First-principles data

| compound | space group | method | result |
|---|---|---|---|
| V4Mo2N3 | C2 | r2SCAN meta-GGA | formation energy per atom -0.83 eV/atom |
| SrCuBi | P-6m2 | r2SCAN meta-GGA | density of electronic states g(E) within roughly 0.2 eV on either side of the Fermi level 0.218 states/eV per atom; average band velocity magnitude at E_F 3.717 10⁵ m/s |